DFT results

We ran ωB97M-V/SMD//B3LYP-D4 on the third transition state in the aqueous cleavage of the Si-N bond of Si(NH2)3-N(SiH3)2 (a cluster model of silicon nitride) by water (helped by NH4⁺) (3 further explicit waters, etchant at 1 mol/L, associative path; at this point: Si-O forms) and found that its Wiberg bond index (WBI) for the Si-N bond to the departing group is 0.65, its IAO charge on the central Si atom is 1.71 e, its IAO charge q(N) of the leaving atom is -1.33 e and its Si-O Wiberg bond order (forming bond) is 0.20. We ran RPBE on an adsorbed iron cluster of 4 atoms on the clean Ti-terminated TiN(111) surface (lowest form found, unreacted with the surface) (remark: the same calculation in r2SCAN+rVV10 missed its lab check; the slab's magnetism may be an artefact; its magnetic state differs between methods) and found that its average adatom–adatom binding energy per atom of the cluster, isolated-adatom reference (positive = attractive) is 0.27 eV, its per-atom energy with the bulk metal as zero is 0.37 eV, its per-atom atomization energy of the supported cluster, to free atoms and the bare surface is 3.90 eV and its splitting energy into 2-atom + 2-atom adsorbed clusters is 0.58 eV. We ran r2SCAN+rVV10//rev-vdW-DF2 on RhAl(110) slab with Al/Rh termination and a NO adsorbate layer (1.01 nm² cell) (remark: not checked against measurements; at best metastable in rev-vdW-DF2) and found that its integral adsorption energy per adsorbate at 15.8 nm⁻² (negative if bound) is -1.04 eV. When antipolar o-HfO2 (Pbca) (clamped to the polar phase's (111) plane at +1% biaxial strain, in its own lowest orientation) is calculated with HSE06 on r2SCAN+rVV10 geometries (remark: not checked against measurements), the highest occupied level relative to that of the polar Pca2_1 film, aligned at the anions is -0.10 eV and the lowest unoccupied level relative to that of the polar Pca21 film, aligned at the anions is -0.23 eV. When the aqueous equilibrium [Cd(HO2)(H2O)5]⁺ + HO2⁻ ⇌ [Cd(HO2)2(H2O)4] + H2O (ligand, in any protonation state: peroxide) is calculated with r2SCAN-D4/SMD//B3LYP-D4 with no outer waters (remark: the same calculation in ωB97M-V/SMD missed its lab check; the method's mean absolute error on like measurements is 8.8 log units; a structure keeps a stray imaginary mode), the log stability constant (log₁₀ K) at 25 °C is 8.2. We ran transition-state theory with Eckart tunneling on r2SCAN-D4//ωB97X-D3(BJ) on the gas-phase reaction Hf(CH3)2Cp2 + HOSiH2OSiH2OH → Hf(OSiH2OSiH2OH)(CH3)2Cp + CpH (second reactant: a molecular model of a pair of neighbouring silanols; surface modeled: silica) (remark: not checked against measurements; a proton relay through the neighboring OH wasn't searched, and can be far lower; another of the model's groups binds in the highest saddle, which may lie too low; part of the path wasn't followed, so the barrier may be higher) and found that its log₁₀ of the second-order rate constant (cm³ molecule⁻¹ s⁻¹) in the infinite-pressure limit at 100 °C is -20.7, its log₁₀ of the second-order rate constant (cm³ molecule⁻¹ s⁻¹) in the infinite-pressure limit at 200 °C is -20.0, its log₁₀ of the second-order rate constant (cm³ molecule⁻¹ s⁻¹) in the infinite-pressure limit at 300 °C is -19.5 and its log₁₀ of the second-order rate constant (cm³ molecule⁻¹ s⁻¹) in the infinite-pressure limit at 400 °C is -19.1. We ran HSE06 hybrid DFT on N on O's site next to N on O's site in alpha-Al2O3 in R-3c (charge -1, spin 1/2, about C1 symmetry, nucleus: Al with 5 O at 1.87 to 1.98 Å and 1 N at 1.99 Å, 4.58 Å from the atom with the most spin) (remark: the isotropic part lacks core polarization) and found that its isotropic component of the aluminum-27 hyperfine interaction is 49.0 MHz and its ²⁷Al dipolar hyperfine coupling b (A∥ = a_iso + 2b) is 5.72 MHz. When an isolated pair of neutral Li and Cd atoms (lowest electronic state found, relative to the separate atoms) is calculated with scalar-relativistic ωB97M-V (remark: not checked against measurements), the two-body interaction energy at 2.4 Å separation is 0.078 eV and the two-body interaction energy at 2.6 Å separation is -0.097 eV. We ran r2SCAN+rVV10 on Zr_Ge in α-GeTe in R3m, rhombohedral and found that its Q_Bader(Zr), q = +2 is 1.76 e, its Q_Bader(Zr), q = +1 is 1.58 e and its Q_Bader(Zr), q = 0 is 1.52 e. When the reaction CH2C(C)C(CH2)CH2* → CH2CCH2* + CH2CC* on Al-terminated RuAl(100) is calculated with harmonic transition-state theory on RPBE//rev-vdW-DF2, the log10 kf(200 °C) in s⁻¹ is 1.6, the log10 kf(300 °C) in s⁻¹ is 3.8, the log10 kf(400 °C) in s⁻¹ is 5.3 and the log10 of the reverse rate coefficient in s⁻¹ per surface site at 300 °C, for unit coverages of the reacting species is 3.8. When the gas-phase reaction CoCp2 + SiH(NH2)3 → CoHCp + Si(NH2)3(cyclo[CHCHCHCHCH]) (second reactant: a molecular model of a hydride on nitride; surface modeled: silicon nitride) is calculated with ωB97X-D3(BJ), the length of the newly formed Co–H bond in the first product is 1.57 Å, the first-product Mayer bond order for the newly created Co–H bond is 0.98, the Hirshfeld atomic charge of cobalt in product 1 is 0.26 e, the d(Si–C) of the new bond in the second product is 1.91 Å, the MBO of the newly formed Si–C bond in product 2 is 0.92 and the Hirshfeld charge of the silicon atom in the second product is 0.45 e. When Br trapped at a vacancy in Ir in Fm-3m (vacancies in equilibrium, under 1 bar of Br2, if no compound forms) is calculated with RPBE on rescaled r2SCAN geometries (remark: not checked against measurements), the log10 of the equilibrium concentration of dissolved Br in atoms per host atom at 100 °C is -68.1, the log10 of the equilibrium concentration of dissolved Br in atoms per host atom at 400 °C is -39.2 and the log10 of the equilibrium concentration of dissolved Br in atoms per host atom at 800 °C is -25.8.